Computed values

## homogeneous gas-phase protolytic reaction between SiCl(CH₃)₂(OCH₃) and CH₃OH producing SiCl(CH₃)(OCH₃)₂ and CH₄
transition-state theory with Eckart tunneling on r²SCAN-D4//ωB97X-D3(BJ) results
remark: the same calculation in ωB97M-V missed its lab check on rates
log10 k_HPL at 100 °C (k in cm³/molecule/s): -35.3
log10 k_HPL at 200 °C (k in cm³/molecule/s): -31.2
log10 k_HPL at 300 °C (k in cm³/molecule/s): -28.4
log10 k_HPL at 400 °C (k in cm³/molecule/s): -26.4

## non-crystalline Ga-Zn oxide of metal composition Ga:Zn = 2:1, O atom (bonded to 3 Ga; 3.17 Å from the defect) at interstitial H (charge -1; as a hydroxyl; nearest metals Ga at 2.4 Å, Zn at 2.4 Å, Zn at 2.5 Å, Ga at 3.0 Å and Ga at 3.4 Å)
r²SCAN results
remark: such values missed their lab check; a learned potential made the glass; metals trap two of the electrons; includes a lasting rearrangement of the glass
C_Q(¹⁷O): 5.09 MHz
EFG tensor asymmetry: 0.58

## 4-layer GaSe with AbbA BccB CbbC BccB stacking, site letters run upward through the stack, cations lowercase and anions uppercase
r²SCAN+rVV10 results
remark: not checked against measurements
valence band edge vs. the vacuum level above the top surface (at 0.07 of the way along Γ→K): -5.505 eV
contribution of layer 1 from the bottom to the valence band maximum: 14 %
contribution of layer 2 from the bottom to the valence band maximum: 36 %
contribution of layer 3 from the bottom to the valence band maximum: 36 %
contribution of layer 4 from the bottom to the valence band maximum: 14 %
conduction band edge at Γ with respect to the vacuum level above the slab: -3.785 eV

## EtSH adsorbed on α-cristobalite SiO2(101) with 4.9 Cl per nm², 0.61 intact molecules per nm²
rev-vdW-DF2//r²SCAN+rVV10 results
remark: not checked against measurements
adsorption energy (negative if bound): -0.26 eV

## a Ga dangling bond (backed by two As and one O) with added OH near the interface of Al2O3 on cation-terminated In0.5Ga0.5As(001), 0.3 Å into the In0.5Ga0.5As from interface 2, the lower cation-terminated (001) face of In0.5Ga0.5As against Al2O3
r²SCAN results
remark: one site in one model; the site was built around H, so may be tight; a lower structure may be missing; the passivant also bonds to other atoms; not checked against measurements
passivation energy with atoms taken from or released to O₂ and H₂ molecules, E_F at mid-gap of In₀.₅Ga₀.₅As (negative exothermic): -3.25 eV
passivation reaction energy (negative if exothermic) from H₂O, releasing 1/2 H₂, Fermi level at mid-gap of In₀.₅Ga₀.₅As: -0.77 eV

## interstitial O near the interface of amorphous HfO2 on amorphous InGa3Zn2O8, 3.4 Å into the amorphous HfO2 from interface 2, bonded to 2 Hf + 1 O at charge +2, bonded to 3 Hf at charge -2, Fermi level at the VBM of amorphous InGa3Zn2O8, against O2 molecules
r²SCAN results
remark: one site in one model; not converged with the cell's size; not checked against measurements
defect formation energy in charge state +2: 0.50 eV

## amorphous Ta3N5, reaction Ta-N + NH3 → Ta-NH2 + H-N of one molecule with one Ta-N bond, at one 2.2 Å bond picked for a low transition state and for a low product, with the attacked Ta bonded to 6 N, and the leaving N to 3 Ta at angles of 94° and 172° to the bond
PBE0-D3(BJ) on r²SCAN+rVV10 geometries results
remark: a learned potential made the glass
theoretical supercell bandgap at the Γ point prior to insertion of the molecule: 2.97 eV
theoretical supercell band gap at Γ with the unreacted molecule nearby: 3.02 eV

## non-crystalline In-Zn oxide of metal composition In:Zn = 1:5, O atom (neighbours Zn at 1.96 Å (which has 4 O), Zn at 2.03 Å (4 O), Zn at 2.03 Å (4 O), In at 2.16 Å (5 O)), defect-free, quenched sample 6, rearranged to a lower-energy structure, broadened by 1 eV, energy axis aligned to the experimental ZnO peak
r²SCAN with half a core hole results
remark: such values missed their lab check; a learned potential made the glass
5th peak energy in O K-XANES (of 5 peaks): 547.3 eV

## Ca-doped SrTiO₃ perovskite (4 Ca replacing Sr per 8 f.u.), one quasi-random supercell, (111)-oriented film, -2% epitaxial strain, P1 symmetry
LDA results
remark: not checked against measurements; the perovskite cell's tilts and polarity may come from its cation order
ΔE_strain relative to the unstrained structure: 48.4 meV per formula unit

## single-layer α-In₂Se₃-structured Al₂Se₂Te with atomic planes Se/Al/Se/Al/Te from the bottom up, reversed form, fourfold metal above, in the cell of the polar form with fourfold metal below
PBEsol results
remark: not checked against measurements
E_v vs. top-surface vacuum level: -4.842 eV
E_CBM w.r.t. the vacuum above the top surface: -2.976 eV

## silicon, substitutional Sn impurity paired with the Ni interstitial, N↑ − N↓ equivalent to 1 μB at q = +1 and 0 μB at q = 0
r²SCAN results
remark: the pair isn't bound at some charges; one charge would lose its carrier to a band; depends on the cell's size; this method missed its lab check
(+/0) charge transition level above the VBM: -0.06 eV
(+/0) charge transition level below the CBM: 0.83 eV

## bare Al(111), ordered monolayer of the phosphonic acid C6H7O3P (R-PO(OH)2 → RPO3* + H2, R = phenyl), 3.63 molecules per nm², 1 per cell
rev-vdW-DF2 results
remark: not checked against measurements
bare-substrate work function: 4.25 eV

## pristine monoclinic HfO₂(1̄11), F atom (bonded to C, and to Hf of the surface) of intact adsorbed CHF3, coverage = 0.76/nm2
r²SCAN ΔSCF on r²SCAN+rVV10 geometries results
remark: not checked against measurements
F 1s core-level shift (CLS) from the line of F bound to C in gas-phase CHF₃: -0.72 eV
initial-state term of ΔE_B(F 1s) relative to F attached to C in CHF₃ gas: 1.11 eV
final-state relaxation contribution to the F 1s chemical shift from fluorine bonded to carbon in the free CHF₃ molecule: -1.83 eV

## elementary step SiH₂F₂* → SiHF₂* + H* on the Si-terminated ZrSi₂(021) surface, axes c < a < b
rev-vdW-DF2 results
remark: this method missed its lab check; DFT didn't follow the whole path
transition-state energy relative to the adsorbed reactant: 0.23 eV
transition-state energy referenced to the vapor-phase reactant: -0.11 eV

## cubic nickel monoaluminide [Pm3̄m, No. 221], pure shear stress on the (112) plane in the [111̄] direction
PBEsol results
true shear stress at a shear strain of 1.4%: 0.74 GPa
true shear stress at a shear strain of 3.5%: 1.98 GPa
true shear stress at a shear strain of 7%: 4.32 GPa
true shear stress at a shear strain of 10.5%: 6.96 GPa

## reaction Mo(CH2CHCH2)Cp(CO)2(g) + 21/2 O2(g) → Mo(s) + 8 CO2(g) + 2 CO(g) + 5 H2O(g)
optB88-vdW//rev-vdW-DF2 results
remark: this method missed its lab check, putting depositions too far uphill
E_elec(products) − E_elec(reactants): -42.07 eV
ΔG_rxn (200 °C, each gas at 1 bar): -44.07 eV
ΔG_rxn (300 °C, each gas at 1 bar): -44.52 eV
ΔG_rxn (400 °C, each gas at 1 bar): -44.98 eV

## orthorhombic Lu-Cu compound LuCu₂ [Imma, No. 74], J ⟂ [100] within the (010) surface plane, single crystal, Fuchs-Sondheimer-type diffuse surfaces with p = 0
r²SCAN + a Boltzmann size-effect model results
remark: not checked against measurements; its bulk resistivity comes from a calculation that missed its lab check
resistivity of a 5 nm wide square wire at 295 K: 62.8 micro-ohm cm
resistivity of a 10 nm wide square wire at 295 K: 44.1 micro-ohm cm
resistivity of a 20 nm wide square wire at 295 K: 34.7 micro-ohm cm

## non-crystalline In-Zn oxide of metal composition In:Zn = 1:1, O atom (neighbours Zn at 1.94 Å (which has 4 O), Zn at 2.04 Å (4 O), In at 2.17 Å (6 O), In at 2.45 Å (4 O); 3.85 Å from the defect) at an O vacancy (charge 0; the missing O was bonded to 1 In and 2 Zn; nearest metals Zn at 1.7 Å, In at 1.8 Å, Zn at 2.3 Å, Zn at 3.4 Å and Zn at 3.5 Å)
r²SCAN with half a core hole results
remark: such values missed their lab check; a learned potential made the glass; the structure isn't a minimum in HSE06
O K-edge absorption onset shift relative to the same atom without the defect: -0.13 eV
O K-edge XAS centroid shift vs. the same atom in the defect-free structure: 0.05 eV

## β-Si3N4(0001) with 6.0 F and 6.0 NH per nm², band of the antisymmetric Si-N stretch of NH bonded to two Si (mixed with the bend of NH bonded to two Si; Si-F stretch of F bonded to Si; 9 modes per cell), cell area 1.5 nm²
rev-vdW-DF2 results
average length of the bonds undergoing the stretching vibration: 1.703 Å

## surface reaction Ta(CH₃O)₅(NH)(ads) → Ta(CH₃OH)(CH₃O)₄N(ads) on N-terminated ε-TaN(101̄1)
rev-vdW-DF2 results
remark: this method puts whole depositions too far uphill
reaction energy at infinite separation of the adsorbed species: 0.64 eV

## bare (1̄11) surface of monoclinic ZrO₂, ligand transfer O* + PCl3 → O-PCl2* + Cl*, which hands Cl to a top Zr atom (originally bonded to 6 O), 1.33 nm² surface cell
ωB97M-V//r²SCAN+rVV10 results
remark: not checked against measurements; the ligand ends on another atom
lowest reaction energy found among the sites, separated reactants to product: -3.21 eV

## a single Mo adatom on Ir(111) with a quarter monolayer of C
PBEsol results
remark: not checked against measurements; the added element's arrangement is assumed
ΔE_hop, easy direction: 1.843 eV

## gas-phase ligand exchange Ti(N(CH3)2)2Cl2 + AlH3 → TiH(N(CH3)2)2Cl + AlH2Cl
CCSD(T)//ωB97X-D3(BJ) results
remark: not checked against measurements
H(products) − H(reactants) at 298 K: 32.4 kJ mol⁻¹

## gallium nitride, B substituting for Ga paired with Fe substituting for Ga, charge state 0, total spin 5/2, approximate point group C1
DD-PBE0 on HSE06 geometries results
total net spin on boron atoms: 0.01 electrons
total net spin on iron atoms: 4.07 electrons
total net spin on gallium atoms: 0.11 electrons
total net spin on nitrogen atoms: 0.81 electrons